HSE predicts that Pd5GaP in No. 123 has a DOS near EF (about ±0.2 eV) of 0.117 states/eV per atom.
GGA-PBEsol predicts that FeCo2Ga in No. 225 (+1.5% strain along the [111] axis, no transverse cell relaxation) has a net magnetic moment μ of 1.3 Bohr magnetons per atom. Measurements on unstrained FeCo2Ga (Fm-3m) find a saturation moment per atom of 1.29 μB.
HSE gives B2 CoFe in No. 221 a calculated bandgap energy of 0.0 eV. Experimentally, CoFe (phase not stated) has a band gap of 0 eV (metallic, no gap).
HSE predicts that CsK2RhCl6 in No. 148 (at a pressure of 6 GPa) (remark: without LO-TO splitting) has a highest phonon wavenumber at q = 0 (without LO–TO splitting) of 327 cm-1.
r²SCAN predicts that Ge2HfN4 in No. 160 has an E_f of -0.5 eV atom⁻¹.
r²SCAN gives FeIr4 in No. 87 (remark: not the ground state) a calculated bandgap energy of 0.0 eV.
r2SCAN+D3(BJ) predicts that Cu2VTeS3 in No. 8 has an a-axis lattice constant of 7.536 angstrom, a unit cell dimension b of 7.849 angstrom, a c-axis lattice parameter of 5.165 angstrom, a mass density of 4.381 g/cm³, an average nearest-neighbor distance of 2.242 angstrom and a conventional unit cell angle β of 94.36 degrees.
r2SCAN+D3(BJ) predicts that Ag2Ga2S3Se in R3m has a DOS near EF (about ±0.2 eV) of 0.359 states/eV per atom.
HSE predicts that RbLiI2 in No. 63 has a calculated bandgap energy of 4.8 eV.
r2SCAN+SOC predicts that LaIrP in I41md has a cell volume per atom of 21 Å³ per atom.
r2SCAN+rVV10 predicts that CdMg2Zn2STe4 in No. 8 has a cell volume per atom of 29 Å³ per atom.
evGW0@r2SCAN gives NaLi3B2F10 in No. 12 (-0.5% biaxial strain parallel to (001)) a calculated bandgap energy of 12.7 eV.